We ran DFT (r2SCAN) on BaIrO3 in C2/c and found that its slope of ω(P) for the highest-energy phonon is 10.3 cm-1/GPa, its −d ln ω_max/d ln V is 2.34 and its bulk modulus (K) is 139 GPa.